Computed values

Crystal  Case  Functional  Remark  Quadrupole coupling C_Q of ⁷¹Ga [MHz]
amorphous InGaZnO4 (cooled at 270 K/ps)  Ga atom (bonded to 4 O; 2.56 Å from the defect) at an O vacancy holding one H (charge +1; as H on metal; the missing O was bonded to 2 In and 2 Ga; nearest metals Ga at 1.9 Å, In at 2.2 Å, Ga at 2.6 Å, In at 2.8 Å and In at 3.5 Å)  HSE06 on r2SCAN geometries  such values missed their lab check; a learned potential made the glass  32.5